DFT results

Q: What does r2SCAN on r2SCAN+rVV10 geometries give for Hf-for-Al substitution at the (21-30) 180° domain wall of wurtzite-structure AlN (kinked IDB*, kink spacing 2½ cells, migrating by kink motion, charge state +1, one defect per 123 Å² of wall) (remark: not checked against measurements)?
A: The DW migration barrier, defect-free, same wall area is 1.519 eV.

Task: estimate the HSE06 on r2SCAN+rVV10 geometries result for a Pb vacancy at the 180° domain wall on (100) in tetragonal PbTiO3 (biaxially clamped to SrTiO3 along a and b, defect charge state -2, located at (0, 0, 0) of the paraelectric parent cell, periodic wall area 65 Å² per defect, wall moved without bending) (remark: not checked against measurements; may not be converged with the cell's length).
Answer: DW migration barrier, defect-free, same wall area 0.402 eV

Q: What does LDA on r2SCAN+rVV10 geometries give for Al in place of Hf paired with a vacancy of O at the 180° domain wall on (010) in polar orthorhombic (Pca21) HfO2 (with the tetragonal pattern reversed and the polar layers in register, which is locally Pbca, charge +1, defect at (0, 0, 0) and (0.25, -0.25, 0.25) of the non-polar parent's cell, 3-fold O site, one defect per 53 Å² of wall, wall moving with oxygen staying in its cation tetrahedron) (remark: not checked against measurements)?
A: The DW migration barrier, defect-free, same wall area is 1.975 eV.

Task: estimate the r2SCAN on r2SCAN+rVV10 geometries result for a dopant–vacancy pair (La on the Hf site, O vacancy) at the head-to-tail 90° (011) domain wall in the Pca21 phase of Hf0.5Zr0.5O2 (a twin that exchanges b and c, by the operation (a,c,b), cations ordered in planes that alternate along a, charge +1, defect at (0, 0, 0) and (0.25, -0.25, -0.25) of the non-polar parent's cell, 3-fold O site, one defect per 75 Å² of wall, wall moving with oxygen staying in its cation tetrahedron) (remark: not checked against measurements).
Answer: DW migration barrier, defect-free, same wall area 0.054 eV

Task: estimate the PBEsol on r2SCAN+rVV10 geometries result for Ta(Zr) substitutional point defect at the 180° domain wall with (010) wall plane in FE orthorhombic Pca2_1 ZrO2 (DW type: locally Pbca with tetragonal pattern inverted and no polar-layer offset, charge: +1, defect position in nonpolar parent cell: (0, 0, 0), DW area per defect: 54 Å², DW motion: O through the cation plane) (remark: not checked against measurements).
Answer: DW migration barrier, defect-free, same wall area 0.650 eV

Q: What does HSE06 on r2SCAN+rVV10 geometries give for Y in place of Hf at the 180° domain wall on (010) in polar orthorhombic (Pca21) Hf0.5Zr0.5O2 (with the tetragonal pattern reversed and the polar layers in register, which is locally Pbca, cations ordered in planes that alternate along c, charge -1, defect at (0, 0, 0) of the non-polar parent's cell, one defect per 53 Å² of wall, wall moving with oxygen crossing the cation plane) (remark: not checked against measurements)?
A: The DW migration barrier, defect-free, same wall area is 0.849 eV.

Task: estimate the r2SCAN on r2SCAN+rVV10 geometries result for Yb in place of Li at the 180° domain wall on (11-20) in R3c LiNbO3 (the Y wall, charge +2, defect at (0.25, 0.25, 0.25) of the non-polar parent's rhombohedral cell, one defect per 82 Å² of wall) (remark: not checked against measurements).
Answer: DW migration barrier, defect-free, same wall area 0.214 eV

Q: What does PBEsol on r2SCAN+rVV10 geometries give for a vacant O site at the 180° domain wall lying in the (100) plane of the polar o-phase (Pca2₁) of Hf0.5Zr0.5O2 (same sign of tetragonal distortion in both domains, no polar-layer offset, cations layered along [001], defect of charge 0 at fractional coordinates (0.25, 0.25, 0.25) of the paraelectric parent, 4-coordinated oxygen site, wall area 51 Å² per defect, oxygen stays within its cation tetrahedron as the wall moves) (remark: not checked against measurements; depends on the cell's width)?
A: The DW migration barrier, defect-free, same wall area is 0.294 eV.

Q: What does LDA on r2SCAN+rVV10 geometries give for a vacancy of O at the 180° domain wall on (100) in polar orthorhombic (Pca21) HfO2 (with the tetragonal pattern kept and the polar layers in register, charge +2, defect at (0.25, 0.25, 0.25) of the non-polar parent's cell, 4-fold O site, one defect per 51 Å² of wall, wall moving with oxygen staying in its cation tetrahedron) (remark: not checked against measurements; depends on the cell's width)?
A: The DW migration barrier, defect-free, same wall area is 0.316 eV.

Task: estimate the r2SCAN on r2SCAN+rVV10 geometries result for (La_Hf, V_O) defect pair at the 180° domain wall parallel to (100) in the polar orthorhombic Pca2₁ phase of HfO2 (tetragonal mode preserved across the wall, polar layers in registry, charge state +1, defect pair at (0, 0, 0) and (0.25, -0.25, 0.25) in the nonpolar parent cell, 3-fold coordinated O site, one pair per 51 Å² of wall, wall motion with O remaining inside its cation tetrahedron) (remark: not checked against measurements; depends on the cell's width).
Answer: DW migration barrier, defect-free, same wall area 0.321 eV

Q: What does HSE06 on r2SCAN+rVV10 geometries give for Al-for-Zn substitution at the (10-10) 180° domain wall of wurtzite-structure ZnO (zigzag inversion domain wall IDB*, defect charge +1, one defect in every 101 Å² of wall plane, wall held planar throughout its motion) (remark: not checked against measurements)?
A: The DW migration barrier, defect-free, same wall area is 1.474 eV.

Q: What does r2SCAN on r2SCAN+rVV10 geometries give for Si(Hf) substitutional point defect at the 180° domain wall with (100) wall plane in FE orthorhombic Pca2_1 Hf0.5Zr0.5O2 (with the tetragonal pattern reversed and the polar layers in register, cations ordered in planes that alternate along c, charge 0, defect at (0, 0, 0) of the non-polar parent's cell, one defect per 51 Å² of wall, wall moving with oxygen crossing the cation plane) (remark: not checked against measurements)?
A: The DW migration barrier, defect-free, same wall area is 0.105 eV.

Task: estimate the r2SCAN+rVV10 result for W substituting for Ti at the 180° domain wall on (100) in tetragonal PbTiO3 (biaxially clamped to SrTiO3 along a and b, defect charge state +2, located at (0.5, 0.5, 0.5) of the paraelectric parent cell, periodic wall area 65 Å² per defect, wall moved without bending) (remark: not checked against measurements).
Answer: DW migration barrier, defect-free, same wall area 0.317 eV

Task: estimate the PBEsol on r2SCAN+rVV10 geometries result for N(O) substitutional point defect at the 180° domain wall with (010) wall plane in FE orthorhombic Pca2_1 Hf0.5Zr0.5O2 (with the tetragonal pattern kept and the polar layers in register, cations ordered in planes that alternate along c, at +1% biaxial strain across the polar axis, charge -1, defect at (0.25, 0.75, 0.25) of the non-polar parent's cell, 3-fold O site, one defect per 53 Å² of wall, wall moving with oxygen staying in its cation tetrahedron) (remark: not checked against measurements).
Answer: DW migration barrier, defect-free, same wall area 0.179 eV

Q: What does r2SCAN on r2SCAN+rVV10 geometries give for (Y_Zr, V_O) defect pair at the 180° domain wall parallel to (010) in the polar orthorhombic Pca2₁ phase of ZrO2 (tetragonal mode preserved across the wall, polar layers in registry, charge state +1, defect pair at (0, 0, 0) and (0.25, -0.25, -0.25) in the nonpolar parent cell, 3-fold coordinated O site, one pair per 54 Å² of wall, wall motion with O remaining inside its cation tetrahedron) (remark: not checked against measurements)?
A: The DW migration barrier, defect-free, same wall area is 0.056 eV.

Q: What does r2SCAN on r2SCAN+rVV10 geometries give for Si in place of Al at the 180° domain wall on (10-10) in wurtzite AlN (the zigzag inversion boundary IDB*, charge +1, one defect per 93 Å² of wall, wall moving held flat) (remark: not checked against measurements)?
A: The DW migration barrier, defect-free, same wall area is 3.110 eV.

Task: estimate the r2SCAN+rVV10 result for a proton bound to O at the 180° domain wall on (100) in tetragonal BaTiO3 (biaxially clamped to SrTiO3 along a and b, defect charge state +1, located at (0.5, 0.5, 0) of the paraelectric parent cell, periodic wall area 65 Å² per defect, wall moved without bending) (remark: not checked against measurements).
Answer: DW migration barrier, defect-free, same wall area 0.296 eV

Q: What does PBEsol on r2SCAN+rVV10 geometries give for Al in place of Hf at the 180° domain wall on (010) in polar orthorhombic (Pca21) Hf0.5Zr0.5O2 (with the tetragonal pattern kept and the polar layers in register, cations ordered in planes that alternate along c, charge -1, defect at (0, 0, 0) of the non-polar parent's cell, one defect per 53 Å² of wall, wall moving with oxygen staying in its cation tetrahedron) (remark: not checked against measurements)?
A: The DW migration barrier, defect-free, same wall area is 0.127 eV.

Task: estimate the LDA on r2SCAN+rVV10 geometries result for Sr in place of Hf at the 180° domain wall on (010) in polar orthorhombic (Pca21) HfO2 (with the tetragonal pattern reversed and the polar layers in register, which is locally Pbca, charge -2, defect at (0, 0, 0) of the non-polar parent's cell, one defect per 106 Å² of wall, wall moving with oxygen crossing the cation plane) (remark: not checked against measurements).
Answer: DW migration barrier, defect-free, same wall area 1.542 eV

Q: What does LDA on r2SCAN+rVV10 geometries give for Sm(Hf) substitutional point defect at the 180° domain wall with (010) wall plane in FE orthorhombic Pca2_1 Hf0.5Zr0.5O2 (tetragonal distortion in antiphase across a Pbca-like boundary, polar layers not offset, cation planes alternating along the c axis, net charge -1, defect at nonpolar parent coordinates (0, 0, 0), 53 Å² of boundary per defect, boundary motion with O traversing the cation plane) (remark: not checked against measurements)?
A: The DW migration barrier, defect-free, same wall area is 0.766 eV.

Q: What does r2SCAN+rVV10 give for Hf in place of Ga at the 180° domain wall on (10-10) in wurtzite GaN (the zigzag inversion boundary IDB*, charge +1, one defect per 99 Å² of wall, wall moving held flat) (remark: not checked against measurements)?
A: The DW migration barrier, defect-free, same wall area is 3.439 eV.

Task: estimate the PBEsol on r2SCAN+rVV10 geometries result for (Al_Zr, V_O) defect pair at the 180° domain wall parallel to (100) in the polar orthorhombic Pca2₁ phase of ZrO2 (with the tetragonal pattern reversed and the polar layers in register, charge +1, defect at (0, 0, 0) and (0.25, -0.25, 0.25) of the non-polar parent's cell, 3-fold O site, one defect per 51 Å² of wall, wall moving with oxygen crossing the cation plane) (remark: not checked against measurements).
Answer: DW migration barrier, defect-free, same wall area 0.086 eV

Task: estimate the PBEsol on r2SCAN+rVV10 geometries result for Sc_Al–O_N pair at the 180° (10-10) domain wall in wurtzite AlN (zigzag IDB*, defect charge +1 e, positions (0.333, 0.667, 0) and (-0.333, 0.333, 0) in fractions of the non-polar parent unit cell, 1 defect/185 Å² of domain wall, wall constrained to stay flat while moving) (remark: not checked against measurements).
Answer: DW migration barrier, defect-free, same wall area 5.594 eV

Q: What does r2SCAN on r2SCAN+rVV10 geometries give for Ti-for-Al substitution at the (11-20) 180° domain wall of wurtzite-structure AlN (armchair domain wall, defect charge +1, wall area per defect 107 Å², moving as a flat plane) (remark: not checked against measurements)?
A: The DW migration barrier, defect-free, same wall area is 2.048 eV.

Task: estimate the PBEsol on r2SCAN+rVV10 geometries result for F(O) substitutional point defect at the 180° domain wall with (010) wall plane in FE orthorhombic Pca2_1 HfO2 (tetragonal order reversed and polar layers in registry across the DW (local Pbca structure), defect charge +1, site (0.25, 0.75, 0.25) of the nonpolar reference cell, O site coordination 3, 1 defect/53 Å² of DW, DW propagation by O displacement across the cation plane) (remark: not checked against measurements).
Answer: DW migration barrier, defect-free, same wall area 0.806 eV

Q: What does PBEsol on r2SCAN+rVV10 geometries give for H(O) substitutional point defect at the 180° domain wall with (010) wall plane in FE orthorhombic Pca2_1 HfO2 (tetragonal order reversed and polar layers in registry across the DW (local Pbca structure), defect charge +1, site (0.25, 0.25, 0.25) of the nonpolar reference cell, O site coordination 4, 1 defect/53 Å² of DW, DW propagation by O displacement across the cation plane) (remark: not checked against measurements)?
A: The DW migration barrier, defect-free, same wall area is 0.806 eV.

Q: What does HSE06 on r2SCAN+rVV10 geometries give for Gd(Hf) substitutional point defect at the 180° domain wall with (100) wall plane in FE orthorhombic Pca2_1 Hf0.5Zr0.5O2 (with the tetragonal pattern reversed and the polar layers in register, cations ordered in planes that alternate along c, charge -1, defect at (0, 0, 0) of the non-polar parent's cell, one defect per 51 Å² of wall, wall moving with oxygen crossing the cation plane) (remark: not checked against measurements)?
A: The DW migration barrier, defect-free, same wall area is 0.106 eV.

Q: What does PBEsol on r2SCAN+rVV10 geometries give for Gd in place of Hf at the 180° domain wall on (010) in polar orthorhombic (Pca21) HfO2 (with the tetragonal pattern kept and the polar layers in register, charge -1, defect at (0, 0, 0) of the non-polar parent's cell, one defect per 53 Å² of wall, wall moving with oxygen staying in its cation tetrahedron) (remark: not checked against measurements)?
A: The DW migration barrier, defect-free, same wall area is 0.234 eV.

Q: What does LDA on r2SCAN+rVV10 geometries give for Si-for-Ga substitution at the (21-30) 180° domain wall of wurtzite-structure GaN (kinked IDB*, kink spacing 2½ cells, migrating by kink motion, charge state +1, one defect per 87 Å² of wall) (remark: not checked against measurements)?
A: The DW migration barrier, defect-free, same wall area is 1.146 eV.

Task: estimate the r2SCAN on r2SCAN+rVV10 geometries result for Y(Hf) substitutional point defect at the 180° domain wall with (100) wall plane in FE orthorhombic Pca2_1 HfO2 (with the tetragonal pattern reversed and the polar layers in register, charge -1, defect at (0, 0, 0) of the non-polar parent's cell, one defect per 51 Å² of wall, wall moving with oxygen crossing the cation plane) (remark: not checked against measurements).
Answer: DW migration barrier, defect-free, same wall area 0.090 eV

Q: What does HSE06 on r2SCAN+rVV10 geometries give for Zr-for-Ga substitution at the (21-30) 180° domain wall of wurtzite-structure GaN (kinked IDB*, kink spacing 2½ cells, migrating by kink motion, charge state +1, one defect per 87 Å² of wall) (remark: not checked against measurements)?
A: The DW migration barrier, defect-free, same wall area is 1.137 eV.

Q: What does HSE06 on r2SCAN+rVV10 geometries give for N(O) substitutional point defect at the 180° domain wall with (010) wall plane in FE orthorhombic Pca2_1 HfO2 (tetragonal mode in phase across the wall, in-register polar layers, -1 charge state, defect position (0.25, 0.25, 0.25) in nonpolar parent cell units, O site of coordination number 4, one defect every 53 Å² of wall, non-crossing wall motion (O within its cation tetrahedron)) (remark: not checked against measurements)?
A: The DW migration barrier, defect-free, same wall area is 0.254 eV.